{"formula": "Al4Zn", "sg": "I4/m", "xc": "r2SCAN", "enthalpy of formation [eV atom⁻¹]": 0.03}
{"formula": "Mg2CaCs4Br4Cl6", "sg": "Cmce", "xc": "HSE06", "calculated E_g (direct) [eV]": 5.51, "calculated band gap with SOC [eV]": 5.38}
{"formula": "Cu3Au-type PtNi3", "xc": "r²SCAN, with independent particles", "k_film(193 nm)": 1.57, "Re(ñ) of the film at 193 nm": 1.37}
{"formula": "WYLa2O3N3", "sg": "P21", "xc": "HSE06, on the structure from r²SCAN, of the electrons alone, at long wavelengths", "optical birefringence from the HSE06 hybrid functional": 0.166, "refractive index n (HSE06)": 2.401}